formula & system & method & remark & result \\
\hline
Al-doped polar orthorhombic HfO2 (Pca2₁) with Al on 6.25% of cation sites and charge-compensating vacancies on 1.56% of O sites & (001)-oriented film, ε = +1% (biaxial), one Hf30Al2O63 special quasirandom structure, monodomain, x1 along the long cell axis, x3 along P referenced to fluorite & DFT-PBEsol & not checked against measurements & piezoelectric modulus d33,f of a laterally clamped film along the surface normal -4.15 pm/V \\
antiperovskite InSc3N & - & r2SCAN + Boltzmann transport with electron-phonon scattering & this method missed its lab check on Hall coefficients for a constant mean free path & low-field Hall coefficient R0 at T = 295 K -4.83 ×10⁻¹⁰ m³/C; lattice-scattering-limited Hall mobility at 295 K 23 cm²/Vs \\